Calculated properties

According to transition-state theory on rev-vdW-DF2//r2SCAN+rVV10, B2H6 adsorbed on amorphous Al2O3 with 7.2 OH per nm² (1.11 nm² cell) (remark: not checked against measurements; includes a surface proton's move; one patch of a glass that a learned potential made; the slab has a lower form) has an Arrhenius activation energy of molecular desorption at 250 °C of 0.33 eV, a base-10 logarithm of the rate constant for desorption of the intact molecule in s⁻¹ at 150 °C of 11.2, a base-10 logarithm of the rate constant for desorption of the intact molecule in s⁻¹ at 250 °C of 11.9, a base-10 logarithm of the rate constant for desorption of the intact molecule in s⁻¹ at 350 °C of 12.4 and a base-10 logarithm of the rate constant for desorption of the intact molecule in s⁻¹ at 450 °C of 12.8.
According to scalar-relativistic r2SCAN, an isolated pair of neutral Ar and Ba atoms (lowest electronic state found, spin-unrestricted) has a net unpaired electron count at an internuclear distance of 2.6 Å of 0.00, a net unpaired electron count at an internuclear distance of 2.8 Å of 0.00, a net unpaired electron count at an internuclear distance of 3 Å of 0.00, a net unpaired electron count at an internuclear distance of 3.25 Å of 0.00, a net unpaired electron count at an internuclear distance of 3.5 Å of 0.00 and a net unpaired electron count at an internuclear distance of 3.75 Å of 0.00.
At the r²SCAN level, interstitial C at the metastable form of the coincidence interface of IrAl(110) with O-terminated α-quartz SiO2(0001) (interfacial solute density of one atom per 1.27 nm², 10:6 surface cells in coincidence at 0°, SiO2 side strained by 1.4% and -0.6%) (remark: this method missed its lab check; an idealized interface, with no sites tried inside the SiO2; the partner has distorted; the clean interface may be only metastable; the host has moments that may be an artifact; the conductor would break within itself first; the fracture surfaces are metastable; the bare oxygen-rich face may have a lower form) shows a free-surface minus interface segregation energy per solute atom (Rice-Wang, negative = embrittling), with the solute on the IrAl fracture surface of 0.05 eV and a W_sep(segregated) − W_sep(clean) per unit area, solute on the IrAl fracture surface of 0.01 J/m2.
According to LAK on r2SCAN geometries, an O atom (bonded to 1 In and 2 Ga at 1.84 to 2.07 Å) in amorphous oxide of In and Ga in the atomic ratio 1:2 (pristine, quenched model 1) (remark: such values missed their lab check; a learned potential made the glass) has a nuclear quadrupole coupling constant C_Q of ¹⁷O of 5.27 MHz.
According to r2SCAN+rVV10//rev-vdW-DF2, the reaction cyclo[C(CCH3)CCHCHCH]* → cyclo[CCCHCHCH]* + CH3C* on Si-terminated CoSi2(111) (remark: not checked against measurements) has an energy change of the surface reaction, each species adsorbed on its own of 0.75 eV.
At the PBEsol ΔSCF on r2SCAN+rVV10 geometries level, a surface Hf atom (bonded to 6 O, and to N of the adsorbate; 3.2 Å below the adsorbate-free surface's top heavy atom) beside intact adsorbed NMe3 on HfO2 (amorphous, 6.7 surface OH per nm²) (adsorption density 0.84 nm⁻²) (remark: its lab check passed, but had no case like this; one small patch, and a learned potential made the glass; less sure for a transition metal in a compound) shows a Hf 4f7/2 CLS relative to the substrate component of 0.22 eV.
At the r²SCAN level, P on Si's site next to Zr on Si's site in α-quartz SiO2 (P3221) (charge +1) shows a net Bader charge of one silicon atom located 4.3 Å from the centre of the defect of 3.23 e, a net Bader charge of one silicon atom located 4.5 Å from the centre of the defect of 3.24 e and a net Bader charge of one oxygen atom located 5.0 Å from the centre of the defect of -1.62 e.
According to ωB97X-D3(BJ), the product complex of the gas-phase ligand exchange RuCl4 + AlH3 → RuHCl3 + AlH2Cl (singlet) (remark: a ground state's spin is unsure) has a S − S(separated reactants) at 298 K and 1 bar of -129.8 J/(mol K).
According to HSE06 on r2SCAN geometries, an O atom (bonded to 1 In and 2 Zn; 3.66 Å from the defect) at an O vacancy (charge +2; the missing O was bonded to 3 In and 1 Zn; nearest metals In at 2.2 Å, In at 2.6 Å, Zn at 2.7 Å, In at 2.7 Å and In at 3.3 Å) in amorphous indium gallium zinc oxide with an atomic ratio of In:Ga:Zn = 2:1:1 (remark: such values missed their lab check; a learned potential made the glass; includes a lasting rearrangement of the glass) has a nuclear quadrupole coupling constant C_Q of ¹⁷O of 4.44 MHz.
According to r²SCAN, the Mo-S pair (Mo on Cu's site and S on Cu's site) in Cu (Fm-3m) (108-site supercell, 2.38 Å apart, on lattice sites 2.53 Å apart, sharing 4 host neighbours) has a relaxation volume change ΔV_rel on pairing of -0.2 Å^3, a largest shift in position of any host atom of 0.14 angstrom, a Mo Bader charge of 0.63 e, a closest Mo-Cu contact of 2.57 angstrom, an off-center displacement of Mo of 0.08 angstrom and a S Bader charge of -0.77 e.
At the RPBE level, Ru substituting for Ti at the (131) twin boundary in C54 TiSi2 (one solute atom per 0.73 nm², with a the shortest axis and c the longest) (remark: not checked against measurements) shows a Rice-Wang change in work of separation per solute atom, solute at its most stable site on either fracture surface (negative if embrittling) of -0.63 eV.
According to rev-vdW-DF2, Ir(MeCp) adsorbed on Ir(111) has a q_Bader(ads) of 0.30 e, a ΔΦ upon adsorption (1 adsorbate per 1.03 nm²) of -1.41 eV and a highest harmonic wavenumber of the adsorbate of 3157 cm^-1.
According to HSE06 on r2SCAN+rVV10 geometries, an antiparallel bilayer of boron phosphide on MoS2 in AbA Ba stacking (stacking sequence read from the bottom up, capital letters denote anions, lattice-matched by strain) (remark: not checked against measurements) has a theoretical bandgap of 1.24 eV.
At the ωB97M-V/SMD//B3LYP-D4 level, the first transition state in the aqueous cleavage of the Zr-N bond of Zr(OH)3-NH2 (a cluster model of the oxidised surface of a nitride of Zr) by HF with H3O⁺ (3 further explicit waters, etchant at 1 mol/L, its parts already together, a path on which the metal first binds the new group; at this point: Zr-F forms) shows a Wiberg index of the scissile Zr–N bond to the leaving group of 0.42, a central Zr atomic charge (IAO) of 1.78 e, a q_IAO(leaving N) of -0.79 e and a Zr-F Wiberg bond order (forming bond) of 0.08.
According to scalar-relativistic r2SCAN, an isolated pair of neutral N and Fe atoms (lowest electronic state found) has a HOMO energy at 0.4 Å of -4.58 eV, a HOMO energy at 0.45 Å of -4.63 eV, a HOMO energy at 0.5 Å of -3.78 eV, a HOMO energy at 0.6 Å of -3.26 eV, a HOMO energy at 0.7 Å of -3.23 eV and a HOMO energy at 0.8 Å of -3.39 eV.
At the r2SCAN+rVV10 level, the etch step (*O)2(*SiH)SiF + HF(g) → (*O)2SiF2 + *SiH2 (HF breaking the Si-Si dimer bond; O inserted in two of its back bonds) on Si(100)-(2×1), with one H on each dimer atom (1.18 nm² cell) (remark: this method missed its lab check on barriers) shows an intrinsic barrier from the adsorbed state of 1.53 eV, an ETS − E_separated reactants of 1.24 eV and a reverse barrier of 3.23 eV.